DFT results

Compound	Space group	Functional	Formation enthalpy [eV per atom]
Br1 La1 O2 Sn1	Fmm2	MACE-MPA-0 (machine-learned potential)	-2.45